crystal; space group; case; theory; remark; result
N2H4* → NH2NH* + H* on Ru(0001) at a DMBD precoverage of 1.3 nm⁻²; -; 1.59 nm² cell, dmbd: 2,3-dimethylbutadiene; harmonic transition-state theory on optB88-vdW//rev-vdW-DF2; the same calculation in rev-vdW-DF2 missed its lab check on clean surfaces' barriers; "log10(k_f/s⁻¹) at 200 °C 5.3; log10(k_f/s⁻¹) at 300 °C 6.8; log10(k_f/s⁻¹) at 400 °C 7.8; log10 of the reverse rate coefficient in s⁻¹ per surface site at 300 °C, for unit coverages of the reacting species 1.4"
single Sb adatom at an A step (with a square microfacet) of Rh(111); -; -; transition-state theory on PBEsol; "the same calculation in r2SCAN+rVV10 missed its lab check on barriers; the prefactor is assumed, and may be tenfold off"; "exchange-mediated step-descent rate per path, 25 °C 7.4 s⁻¹; exchange-mediated step-descent rate per path, 100 °C 1500 s⁻¹; exchange-mediated step-descent rate per path, 250 °C 610000 s⁻¹; exchange-mediated step-descent rate per path, 400 °C 1.7e+07 s⁻¹"
reaction SiH4* + Br* → SiH3* + HBr* on Sc/Si-terminated ScSi(010) (axes c < a < b); -; -; harmonic transition-state theory on optB88-vdW//rev-vdW-DF2; the same calculation in rev-vdW-DF2 missed its lab check on barriers; "log10 of the forward rate coefficient in s⁻¹ per surface site at 200 °C, for unit coverages of the reactants -13.3; log10 of the forward rate coefficient in s⁻¹ per surface site at 300 °C, for unit coverages of the reactants -8.7; log10 of the forward rate coefficient in s⁻¹ per surface site at 400 °C, for unit coverages of the reactants -5.5; log10 of the reverse rate coefficient in s⁻¹ per surface site at 300 °C, for unit coverages of the reacting species 11.2"
bare (111)-oriented palladium surface; -; "N atom (in C6H14NSi; bonded to 2 C and Si) of reacted SiH3(NiPr2) (split into C6H14NSi (on Pd) and 3 × H (on Pd)), areal coverage of 0.95 per square nanometer"; PBEsol ΔSCF on r2SCAN+rVV10 geometries; "its lab check passed, but had no case like this; other products may be lower"; N 1s core-level binding energy relative to E_F (calibrated against one experimental peak) 398.08 eV
a-SiO2 (4.1 OH/nm²); -; band of the bend of OH bonded to Hf and Si (one mode per cell) at the reacting site before the step O-H* + O-HfI3* → (O)2HfI2* + HI (earlier: HfI4 binds at O-H and loses I as HI), slab model with a cell area of 1.5 nm²; r2SCAN+rVV10; "such values missed their lab check in r2SCAN+rVV10; one small patch, and a learned potential made the glass"; harmonic wavenumber 1226 cm-1
bare Ir(111); -; "surface Ir atom (bonded to 9 Ir, and to C of the adsorbate; 0.1 Å above the adsorbate-free surface's top heavy atom) beside the adsorbed product of the step Cu(acac)2 → Cu(acac)* + acac*, coverage 0.98 per nm²"; r2SCAN+rVV10; the product may have lower forms; "shortest Ir-Ir bond distance 2.70 Å; longest Ir–Ir bond 2.76 Å; Ir(surface)-C(adsorbate) bond distance 2.17 Å"
monoclinic HfO2; P21/c; S on O's site next to Sr on Hf's site, charge +1, spin 1/2, on the O site with 3 Hf at a mean 2.08 Å, about C1 symmetry, nucleus: Hf with 6 O at 2.02 to 2.21 Å and 1 S at 2.49 Å, 2.49 Å from the atom with the most spin; DD-PBE0 on HSE06 geometries; this charge is never the stable one; N↑ − N↓ in the atom's Voronoi cell 0.001 electrons
O interstitial near the Al2SiO5/GaN(0001) interface; -; 0.4 Å into the amorphous Al2SiO5 from interface 2, the N face, (000-1), of GaN against Al2SiO5, bonded to 1 H + 1 N at charge 0, bonded to 2 Al at charge -2; HISS; "one site in one model; a metastable level in HSE06; includes a wider rearrangement of the stack; the defect moves or rebonds away from this site; the same calculation in HSE06 missed its lab check"; "0/-1 trap level above the GaN valence band edge 0.89 eV; -1/-2 trap level above the GaN valence band edge 0.93 eV"